First-principles data

Ba2LuNbO6 in Fm-3m by DFT (PBEsol) (remark: doubtful: two programs disagree under PBEsol) => lowest optical phonon at the zone centre (negative if imaginary) -75.02 cm⁻¹
BaLa₂Ga₃ in P4/mmm, on the lattice of CaLa2Ga3 by hybrid DFT (HSE06) => lowest optical phonon at the zone centre (negative if imaginary) 61.79 cm⁻¹
Cr2InB2 in Cmmm, +1.5% uniaxial strain along [010] by DFT (r2SCAN) => lowest optical phonon at the zone centre (negative if imaginary) 109.3 cm⁻¹
MgCd₂Zn₂O₅ in R3m by DFT (PBEsol) => lowest optical phonon at the zone centre (negative if imaginary) 32.89 cm⁻¹
ordered GaP₀.₈Sb₀.₂ in I4̄ by DFT (PBEsol) => lowest optical phonon at the zone centre (negative if imaginary) 89.88 cm⁻¹, mean electronic relative permittivity 12.11, mean lattice thermal conductivity at 300 K 31.12 W/(m K), lattice thermal conductivity across the c axis at 300 K 31.41 W/(m K), lattice thermal conductivity along the c axis at 300 K 30.55 W/(m K), mean lattice thermal conductivity at 300 K with a single isotope of each element 32.70 W/(m K)
BiTlF6 in R-3, +1.2% biaxial strain in the (10-10) plane by DFT (PBEsol) => lowest optical phonon at the zone centre (negative if imaginary) 59.94 cm⁻¹, mean electronic relative permittivity 3.110, long-wavelength refractive index (mean over directions) 1.764
RbLi₂AsBr₆ in R3̄ by PET-OMat-S (machine-learned potential) => lowest optical phonon at the zone centre (negative if imaginary) 37.06 cm⁻¹
BSeCl in Amm2, +2% uniaxial strain along [010], other dimensions held by r²SCAN+D3(BJ) => lowest optical phonon at the zone centre (negative if imaginary) 59.59 cm⁻¹
Zr6AlO in R-3 by DFT (PBEsol) => lowest optical phonon at the zone centre (negative if imaginary) 76.40 cm⁻¹, resistivity from phonons at 300 K (in the basal plane) 128.7 μΩ cm, resistivity from phonons at 300 K (along c) 91.41 μΩ cm, electron-phonon coupling constant λ 0.657, electrons' mean free path at 300 K 1.694 nm
CoPt₂Al₄ in R3̄m, +1.2% biaxial strain in the (0001) plane by MACE-MPA-0 (machine-learned potential) => lowest optical phonon at the zone centre (negative if imaginary) 66.99 cm⁻¹
Sn6STe5 in P-3m1, -4.5% biaxial strain in the (10-10) plane, other dimensions held by PET-OMat-S (machine-learned potential) => lowest optical phonon at the zone centre (negative if imaginary) 32.86 cm⁻¹
GeSiC in Imm2, -3% uniaxial strain along [100] by DFT (r2SCAN) => lowest optical phonon at the zone centre (negative if imaginary) 131.6 cm⁻¹